{"compound": "CaMnCl₆", "space_group": "C2", "system": "nanosheet, 2-layer", "method": "r²SCAN+rVV10", "max. atomic spin moment ms [μ_B]": 2.993}
{"compound": "VSi₂O₆", "space_group": "C2/c", "method": "hybrid DFT (HSE06)", "max. atomic spin moment ms [μ_B]": 0.829}
{"compound": "Na₃Sr₃La₃OF₁₇", "space_group": "P1", "method": "MS1", "max. atomic spin moment ms [μ_B]": 0.731}
{"compound": "Cs2LiCrBr6", "space_group": "P-3m1", "system": "(10-10) surface, 19.3 Å film", "method": "DFT (r2SCAN)", "max. atomic spin moment ms [μ_B]": 3.035}
{"compound": "Ta₂MoO₆", "space_group": "C2/m", "method": "HSEsol", "max. atomic spin moment ms [μ_B]": 2.148}
{"compound": "ilmenite-type ZnSnO₃", "system": "substitutional rhenium impurity at the zinc site (ReZn), 1 out of 8", "method": "DFT (r2SCAN)", "remark": "doubtful: differences from other cells or methods may come from unequal k-meshes, smearings or other settings", "max. atomic spin moment ms [μ_B]": 1.756}
{"compound": "Ba₂CuF₆", "space_group": "Cmce", "method": "DFT (r2SCAN)", "max. atomic spin moment ms [μ_B]": 0.768}
{"compound": "K₆Fe₂O₅", "space_group": "Cm", "method": "DFT-PBEsol", "max. atomic spin moment ms [μ_B]": 2.978}